Calculated properties

According to harmonic transition-state theory on r2SCAN+rVV10//rev-vdW-DF2, the reaction CH3CH2C* → CH3CHC* + H* on Mo/Si-terminated tetragonal MoSi2(110) (remark: the same calculation in rev-vdW-DF2 missed its lab check on barriers) has a log10 of the rate constant of the forward reaction in s⁻¹ at 200 °C of 7.2, a log10 of the rate constant of the forward reaction in s⁻¹ at 300 °C of 8.1, a log10 of the rate constant of the forward reaction in s⁻¹ at 400 °C of 8.8 and a log10 of the reverse rate coefficient in s⁻¹ per surface site at 300 °C, for unit coverages of the reacting species of 10.6.

According to ωB97X-D3(BJ), gaseous CoMe(CO)4⁻ (doublet, rearranged, anion of: tetracarbonyl(methyl)cobalt) has a zero-point vibrational energy of 1.875 eV.

According to r2SCAN+rVV10, an adsorbed iridium cluster of 6 atoms on clean monoclinic HfO$_{2}$($\bar{1}$11) (unreacted with the surface) (remark: this method missed its lab check; rests on an intact structure that is metastable against reacting with the surface) has an energy of the heaped or upright form less the flat-lying form of 0.07 eV.

At the DFT (r2SCAN) level, the Ta_Cu + N_i defect complex in copper (Fm$\bar{3}$m) (108-site supercell) (remark: not checked against measurements; only an order of magnitude, with no vibrational entropy) shows a common logarithm of the equilibrium pair formation constant at 100 °C (pairs over the product of unbound solutes, each normalised per host atom, at infinite dilution) of 19.2 and a common logarithm of the equilibrium pair formation constant at 400 °C (pairs over the product of unbound solutes, each normalised per host atom, at infinite dilution) of 11.0.

At the HSE06 ΔSCF on r2SCAN+rVV10 geometries level, a C atom (in C4H8O; bonded to 3 H and C) of reacted butanal (inserted into a surface Si-O bond) on amorphous SiO2 with 4.1 F per nm² (coverage 0.69 per nm²) (remark: not checked against measurements; one small patch, and a learned potential made the glass; the surface is metastable, as it has a lower form; other products may be lower) shows a core-level C 1s binding-energy shift (relative to C bonded to 3 H and C in gaseous butanal) of -0.25 eV.

At the r2SCAN+rVV10 on r2SCAN geometries level, an extra Zn atom in amorphous Ta2O5 (Fermi level at mid-gap) (remark: not checked against measurements; a learned potential made the glass) shows an energetically favored charge state of 2 e.

According to scalar-relativistic LDA, the Mo + Bi system (two neutral atoms in free space) (lowest electronic state found, relative to the separate atoms) (remark: not checked against measurements; lacks spin-orbit coupling, which matters here) has an interatomic potential energy U(r) at r = 2 Å of 1.090 eV, an interatomic potential energy U(r) at r = 2.2 Å of -2.013 eV and an interatomic potential energy U(r) at r = 2.4 Å of -2.978 eV.

According to rev-vdW-DF2, the decomposition of surface-bound MoOCl$_{2}$ to surface-bound MoCl$_{2}$ and oxygen adatom on Mo(111) has a transition-state Mo–O bond length for the bond being broken of 3.52 angstrom, an abs(ν$_{imag}$) at the TS, rigid slab of 79 1/cm, a transition-state net Bader charge of the adsorbate of -1.58 e and a ZPE correction to E$_{a}$,fwd of -0.02 eV.

At the scalar-relativistic r2SCAN level, the C + Zn system (two neutral atoms in free space) (lowest electronic state found) shows an energy separation of the two lowest-lying electronic configurations found at an internuclear distance of 1 Å of 0.13 eV, an energy separation of the two lowest-lying electronic configurations found at an internuclear distance of 1.1 Å of 0.44 eV and an energy separation of the two lowest-lying electronic configurations found at an internuclear distance of 1.2 Å of 0.78 eV.

According to PBEsol on HSE06 geometries, a Si vacancy next to a Te substitutional (V$_{\mathrm{Si}}$–Te$_{\mathrm{Si}}$) in diamond cubic silicon (charge -1, spin 1/2, about Cs symmetry, nucleus: Si with 3 Si at 2.35 to 2.36 Å and 1 Te at 2.62 Å, 4.52 Å from the atom with the most spin, mean of 2 alike) (remark: the isotropic part lacks core polarization) has an isotropic HFCC of ²⁹Si of -11.8 MHz and an anisotropic ²⁹Si hyperfine constant b (A∥ = a + 2b) of -2.96 MHz.

At the DFT (r2SCAN) level, phosphorus incorporated on aluminum sites at the Σ9 symmetric tilt GB (plane (221), rotation axis [1$\bar{1}$0]) in CsCl-type RuAl (3.75 solute atoms per nm²) shows a minimum P-Ru internuclear distance of 2.21 angstrom, a minimum P-Al internuclear distance of 2.74 angstrom, a Bader charge of the P solute of -0.44 e and a dilation normal to the GB plane relative to the clean GB of -0.05 angstrom.

According to DFT (r2SCAN), a Ga atom (bonded to 6 O; to 5 O without the defect; 3.41 Å from the defect) at an O vacancy holding one H (charge +1; as H on metal; the missing O was bonded to 3 Ga; nearest metals Ga at 1.7 Å, Ga at 1.8 Å, Ga at 2.4 Å, Ga at 3.0 Å and Ga at 3.1 Å) in Ga$_{2}$O$_{3}$ in the amorphous phase (remark: not checked against measurements; a learned potential made the glass; includes a lasting rearrangement of the glass; without the cell's charged background, about 0.2 eV higher per unit of positive charge; with the core hole its sign may differ) has a Ga 1s binding energy shift in the initial-state approximation, relative to the Ga mean in the pristine film of -0.22 eV and an initial-state Ga 1s core-level binding energy shift relative to the same atom in the defect-free structure of -0.03 eV.